Task: estimate the PBEsol result for the band of the Si-O stretch of OH bonded to Si (mixed with the motion of the slab's own bonds; bend of OH bonded to Ge; 6 modes per cell) at the reacting site before the step Ge-O-H* + HfCl4 → Ge-O-HfCl3* + HCl (earlier: GeCl4 binds at O-H and loses Cl as HCl, then H2O replaces the grafted group's Cl with OH, releasing HCl (three times)) on α-cristobalite SiO₂(101) surface with 4.9 single silanol groups per nm² (1.6 nm² cell).
Answer: ⟨d⟩ of the stretching bonds 1.637 Å